First-principles data

- NbOI2 (niobium oxide diiodide) in C2: derived from perturbation theory for the dielectric response (r²SCAN) largest principal value of Z*(Nb) 8.38 e, largest principal refractive index 2.95